Computed values

According to GGA-PBE, a neutral Al vacancy (6-fold site) in GaAlO3 (Cm) (30-atom cell) has a mean outward displacement of first-shell atoms from the defect site of 0.229 Å and a greatest distance moved by any host atom of 0.407 Å.

At the r²SCAN level, a neutral As vacancy (site 1 of 6) in InAlAs2 (P1) (24-atom cell) shows a mean outward displacement of first-shell atoms from the defect site of -0.080 Å and a greatest distance moved by any host atom of 0.793 Å.

According to GGA-PBE, V_{As}^× (site 5 of 6) in As3 P1 Zr2 (Pm) (24-atom simulation cell) has a mean outward displacement of first-shell atoms from the defect site of 0.015 Å and a greatest distance moved by any host atom of 0.098 Å.

According to GGA-PBE, V_{Ta}^× in C1 N2 Ta6 (P-31m) (27-atom simulation cell) has a mean outward displacement of first-shell atoms from the defect site of -0.012 Å and a greatest distance moved by any host atom of 0.148 Å.

According to GGA-PBEsol, V_{Li}^× in alpha-lithium metaborate (32-atom simulation cell) has a mean outward displacement of first-shell atoms from the defect site of 0.115 Å and a greatest distance moved by any host atom of 0.290 Å.

At the GGA-PBEsol level, V_{O}^× (site 1 of 4) in Hf1 Nb1 O8 Ti2 (Cmm2) (24-atom simulation cell) shows a mean outward displacement of first-shell atoms from the defect site of -0.056 Å and a greatest distance moved by any host atom of 0.217 Å.

At the GGA-PBEsol level, a neutral As vacancy in In3PAs2 (I-4m2) (under -1.5% of biaxial strain in the (001) plane, 30-atom cell) shows a mean outward displacement of first-shell atoms from the defect site of -0.388 Å and a greatest distance moved by any host atom of 0.476 Å.

At the GGA-PBEsol level, a neutral Ga-on-Cu antisite in BaCuGaP2 (I-4m2) (25-atom cell) shows a mean outward displacement of first-shell atoms from the defect site of -0.030 Å and a greatest distance moved by any host atom of 0.149 Å.

At the r²SCAN level, Mg_{Zn}^× in Mg2 O3 Zn1 (P-3m1) (48-atom simulation cell) shows a mean outward displacement of first-shell atoms from the defect site of -0.022 Å and a greatest distance moved by any host atom of 0.022 Å.

According to r2SCAN+D3(BJ), Sn_{S}^× (next to 2 Ge and 1 Si) in Ge2 S4 Se4 Si1 Sn1 (Pm) (24-atom simulation cell) has a mean outward displacement of first-shell atoms from the defect site of 0.067 Å and a greatest distance moved by any host atom of 0.391 Å.

According to GGA-PBEsol, a neutral Ru vacancy in HfRu (Cmmm) (under -2% of biaxial strain in the (110) plane, 32-atom cell) has a mean outward displacement of first-shell atoms from the defect site of -0.027 Å and a greatest distance moved by any host atom of 0.062 Å.

At the PBE+D3(BJ) level, a neutral S vacancy (next to 1 Pt and 2 Sn) in SnPtS4 (P2/m) (24-atom cell) shows a mean outward displacement of first-shell atoms from the defect site of 0.054 Å and a greatest distance moved by any host atom of 0.736 Å.

According to GGA-PBEsol, a neutral O vacancy (4-fold site) in NaCu7O4 (C2/m) (24-atom cell) has a mean outward displacement of first-shell atoms from the defect site of -0.301 Å and a greatest distance moved by any host atom of 0.415 Å.

At the r²SCAN level, Ti_{Hf}^× in C3 Hf2 Ti1 (P-3m1) (24-atom simulation cell) shows a mean outward displacement of first-shell atoms from the defect site of -0.038 Å and a greatest distance moved by any host atom of 0.042 Å.

According to PBE+D3(BJ), V_{S}^× (site 3 of 6) in S6 Sn1 Ta1 Ti1 (P3m1) (36-atom simulation cell) has a mean outward displacement of first-shell atoms from the defect site of 0.339 Å and a greatest distance moved by any host atom of 0.367 Å.

At the GGA-PBEsol level, V_{Sb}^× (next to 1 Al, 1 Ga and 2 In) in Al1 Ga1 In1 Sb3 (Cm) (36-atom simulation cell) shows a mean outward displacement of first-shell atoms from the defect site of -0.327 Å and a greatest distance moved by any host atom of 0.693 Å.